{"compound": "Rb3LiI4", "space_group": "Pm-3m", "method": "r2SCAN", "remark": "doubtful: it includes the strain energy of another functional's geometry", "energy of mixing from RbI and LiI in the Fm-3m structure [meV/atom]": 90.32}